First-principles data

compound & space group & case & functional & result \\
\hline
Rb2Au3Sn2 & P21/c & 119Sn Mössbauer spectrum & r2SCAN meta-GGA & isomer shift against CaSnO3 or SnO2 (Sn) 1.88 mm/s; quadrupole splitting (Sn) 1.18 mm/s; field gradient Vzz (Sn) -12.9 ×10²¹ V/m²; field gradient's asymmetry (Sn) 0.80 \\
Sc$_4$Ag$_3$Sn & P4/mmm & tin-119 Mössbauer spectra & r2SCAN meta-GGA & isomer shift against CaSnO3 or SnO2 (Sn) 1.82 mm/s; quadrupole splitting (Sn) 0.11 mm/s; field gradient Vzz (Sn) -1.33 ×10²¹ V/m²; field gradient's asymmetry (Sn) 0.00 \\
Ru2MnSn & Fm-3m & 119Sn Mössbauer spectrum & r2SCAN meta-GGA & isomer shift against CaSnO3 or SnO2 (Sn) 1.25 mm/s; quadrupole splitting (Sn) -0.06 mm/s; field gradient Vzz (Sn) 0.72 ×10²¹ V/m²; field gradient's asymmetry (Sn) 0.00 \\
ZrSnPo & P4/nmm & tin-119 Mössbauer spectra & r2SCAN+rVV10 & isomer shift against CaSnO3 or SnO2 (Sn) 1.86 mm/s; quadrupole splitting (Sn) 1.64 mm/s; field gradient Vzz (Sn) -19.8 ×10²¹ V/m²; field gradient's asymmetry (Sn) 0.00 \\
Sc$_4$SnBiO & Cmcm & tin-119 Mössbauer spectra & r2SCAN meta-GGA & isomer shift against CaSnO3 or SnO2 (Sn) 1.68 mm/s; quadrupole splitting (Sn) 0.16 mm/s; field gradient Vzz (Sn) -1.76 ×10²¹ V/m²; field gradient's asymmetry (Sn) 0.84 \\
RhPdCuSn & F$\bar{4}$3m & tin-119 Mössbauer spectra & r2SCAN meta-GGA & isomer shift against CaSnO3 or SnO2 (Sn) 1.33 mm/s; quadrupole splitting (Sn) 0.00 mm/s \\
Sr$_2$InSn & P4/mmm & tin-119 Mössbauer spectra & r2SCAN meta-GGA & isomer shift against CaSnO3 or SnO2 (Sn) 2.23 mm/s; quadrupole splitting (Sn) -0.27 mm/s; field gradient Vzz (Sn) 3.21 ×10²¹ V/m²; field gradient's asymmetry (Sn) 0.00 \\
V4SnC2P & P-6m2 & 119Sn Mössbauer spectrum & r2SCAN meta-GGA & isomer shift against CaSnO3 or SnO2 (Sn) 1.97 mm/s; quadrupole splitting (Sn) 2.22 mm/s; field gradient Vzz (Sn) -26.8 ×10²¹ V/m²; field gradient's asymmetry (Sn) 0.04 \\